Simulation summary

With r2SCAN+U, we obtain for CdSnVF₆ in P-31c a conduction-band effective mass of 0.72 m_e.
With r2SCAN+U+rVV10, we obtain for CsGeVCl6 in P312 a magnetisation μ0M of 0.082 T.